With r²SCAN on HSE06 geometries, we obtain for cobalt on a lattice site (CoGe) in germanium-I (at the measured lattice, charge -1, spin 1, about C3v symmetry, nucleus: Ge with 1 Co at 2.39 Å and 3 Ge at 2.44 to 2.46 Å, 2.39 Å from the atom with the most spin) (remark: sensitive to the k-mesh; rough, as it's sensitive to the k-mesh; the isotropic part lacks core polarization) an isotropic ⁷³Ge hyperfine coupling a of 5.45 MHz and an axial ⁷³Ge hyperfine coupling b (A∥ = a + 2b) of 2.97 MHz.
With PBEsol at r²SCAN's lattice, we obtain for a complex of oxygen-site chlorine and oxygen-site nitrogen (ClO–NO) in cuprite (dicopper oxide) (q = 0, point group Cs) (remark: the structure may be metastable in r2SCAN) a mean distance from N to 4 Cu neighbours (for the defect's N) of 1.845 Å.
With HSE06 on r²SCAN geometries, we obtain for an O atom (bonded to 1 In, 1 Ga and 1 Zn; 2.74 Å from the defect) at an O vacancy holding one H (charge +1; as H on metal; the missing O was bonded to 1 In, 1 Ga and 1 Zn; nearest metals Ga at 1.9 Å, In at 2.1 Å, Zn at 2.2 Å, Ga at 3.5 Å and Zn at 3.6 Å) in non-crystalline In–Ga–Zn oxide with [In]:[Ga]:[Zn] = 1:4:1 (remark: such values missed their lab check; a learned potential made the glass) a quadrupole coupling C_Q of ¹⁷O of 5.11 MHz.
With HSE06 on r²SCAN geometries, we obtain for an additional nickel atom in the amorphous HfAl2O5 matrix (mean over the most stable site of each cell) (remark: not checked against measurements; a learned potential made the glass) a transition level above valence band (+3/+2) of 0.65 eV, a transition level above valence band (+2/+1) of 3.41 eV, a transition level above valence band (+1/0) of 4.34 eV and a transition level above valence band (0/-1) of 4.51 eV.
With HSE06-D3(BJ), we obtain for the band of the C-H stretch of CH3 bonded to N (the 2nd highest in wavenumber of 6 such; 2 modes per cell) at the reacting site after the step Hf(NMe2)4 → Hf(NMe2)3* + NMe2* on bare AlN(10-10) (0.9 nm² cell) (remark: the product may have lower forms) a mean length of the stretching bonds of 1.086 Å.
With transition-state theory on PBEsol, we obtain for one Ti adatom at the triangular-microfaceted B step of the Pt(111) surface (remark: the same calculation in r2SCAN+rVV10 missed its lab check on barriers; the adatom is metastable, as it's lower once it enters or rearranges the surface) a rate per path of hopping on the terrace (25 °C) of 2e+08 s⁻¹, a rate per path of hopping on the terrace (100 °C) of 1.5e+09 s⁻¹, a rate per path of hopping on the terrace (250 °C) of 1.4e+10 s⁻¹ and a rate per path of hopping on the terrace (400 °C) of 4.9e+10 s⁻¹.
With DD-RSH-CAM, we obtain for gallium-site platinum (PtGa) in AlGa3P4 in P-43m, cubic (ordered alloy) (remark: a charge may not be stable) a lowest stable charge of -3 e.
Calculations on one impact of a neutral 50 eV Ar atom on α-quartz SiO2(0001) with 9.7 geminal silanols per nm², after 6.3 exchanges per nm² of OH for Cl (incident along the normal, aimed at a point 0.1 Å from the highest Si atom, on a line that passes 1.97 Å from Cl 2.7 Å above the top and 1.32 Å from H 1.7 Å above the top, slab at 0 K) with RPBE on r²SCAN geometries (remark: not checked against measurements; a longer run might end differently; one trajectory, not a mean) yield a lasting energy change (of the relaxed slab and whatever left it, at rest, over the untouched slab and the free projectile) of 3.66 eV.
Calculations on Hf on Mg's site in MgO in Fm-3m (charge +1, 1 unpaired electron, no free-carrier scattering, 1e20 defects/cm³) with PBEsol (partly with r²SCAN force constants) + T-matrix and Boltzmann transport (remark: the same calculation in r2SCAN missed its lab check on dopants that give free carriers; the defect's scattering is probably a little low; leaves out scattering by the defect's spin or reorientation; the force constants are rough; sensitive to a small gap between the defect's levels) yield a mean phonon-defect scattering rate from the force-constant change alone (2 THz) of 9.9 ns⁻¹, a mean phonon-defect scattering rate from the force-constant change alone (3 THz) of 120 ns⁻¹, a mean phonon-defect scattering rate from the force-constant change alone (4 THz) of 160 ns⁻¹, a mean phonon-defect scattering rate from the force-constant change alone (6 THz) of 55 ns⁻¹, a mean phonon-defect scattering rate from the force-constant change alone (8 THz) of 76 ns⁻¹ and a mean phonon-defect scattering rate from the force-constant change alone (12 THz) of 160 ns⁻¹.
With rev-vdW-DF2, we obtain for a vacancy on an inner site of S in free-standing monolayer TiS3 a most stable charge with Fermi level in mid gap of 0.00 e.
With RPBE//rev-vdW-DF2, we obtain for the reaction Ti(CH3)2Cp2* → Ti(CH2)(CH3)Cp2* + H* on Si-terminated C54-TiSi2(111) precovered with 13.2 H per nm² (cell cross-section 1.82 nm^2) (remark: the layer has a lower arrangement that the search missed; the barrier may be too high, as the path starts above the reactants' lowest state; the surface itself rearranges; counts from the reactant's rearranged layer; the top may be too high, as its layer is in a higher form than the reactant's; the search may have missed a lower arrangement of the layer; may include a further rebuilding of the surface; only an estimate, as no saddle converged) an energy of the transition state relative to the gas-phase reactant of 2.64 eV and an energy of the transition state less that on the clean surface, both relative to the gas of 1.45 eV.
With HSE06 (relaxed in HSE06), we obtain for O vacancy in amorphous In–Si–Zn–O with a cation ratio In:Si:Zn of 3:1:2 (EF at the CBM, referenced to ½O2) (remark: a learned potential made the glass; not checked against measurements; some of its traps are shallow in r2SCAN, and may ionise in a larger cell) a standard deviation over sites of the formation energy (charge 0) of 0.72 eV.